Calculated properties

Within PBEsol+DMFT at 600 K with no U on the anions, paramagnetic, at long wavelengths, monoclinic Fe2WO5 (Cc) (double counting: following, bands: pbesol, kelvin: 600, wavelength: 633) is found to have a DMFT refractive index n in the long-wavelength limit of 2.43.

Within r2SCAN+DMFT at 600 K with no U on the anions, paramagnetic, at long wavelengths, HgNiMn2O6 (C2/m) is found to have a DMFT refractive index n in the long-wavelength limit of 2.25.

orthorhombic Cr3BO6 (Pnma) was studied in r2SCAN+DMFT at 600 K with no U on the anions, paramagnetic, at long wavelengths, where its DMFT refractive index n in the long-wavelength limit equals 2.24.

Within r2SCAN+DMFT at 600 K with U = 4 eV and no U on the anions, paramagnetic, at long wavelengths, trigonal Ta2V4O9 (P-3c1) (u: 4.0, double counting: following, bands: r2scan, kelvin: 600, wavelength: 633) is found to have a DMFT refractive index n in the long-wavelength limit of 2.45.

Within r2SCAN+DMFT at 600 K with no U on the anions, paramagnetic, at long wavelengths, trirutile Ta2VO6 (double counting: following, bands: r2scan, kelvin: 600, wavelength: 633) is found to have a DMFT refractive index n in the long-wavelength limit of 2.29.

Cu3CrS3 (R-3) (double counting: following, bands: r2scan, kelvin: 600, wavelength: 633) was studied in r2SCAN+DMFT at 600 K with no U on the anions, paramagnetic, at long wavelengths, where its DMFT refractive index n in the long-wavelength limit equals 3.84.

Within r2SCAN+DMFT at 600 K with no U on the anions, paramagnetic, at long wavelengths, Ni7O8 (Fm-3m) (double counting: following, bands: r2scan, kelvin: 600, wavelength: 633) is found to have a DMFT refractive index n in the long-wavelength limit of 2.80.

Within r2SCAN+DMFT at 600 K with a U on the anions, paramagnetic, at long wavelengths, Ca2NiSbO6 (P-1) (double counting: following, bands: r2scan, kelvin: 600, wavelength: 633) is found to have a DMFT refractive index n in the long-wavelength limit of 2.53.

monoclinic VWO4 (P2/c) (double counting: following, bands: r2scan, kelvin: 600, wavelength: 633) was studied in r2SCAN+DMFT at 600 K with no U on the anions, paramagnetic, at long wavelengths, where its DMFT refractive index n in the long-wavelength limit equals 2.43.

Within r2SCAN+DMFT at 600 K with no U on the anions, paramagnetic, at long wavelengths, monoclinic TiVO4 (C2/m) (double counting: following, bands: r2scan, kelvin: 600, wavelength: 633) is found to have a DMFT refractive index n in the long-wavelength limit of 2.64.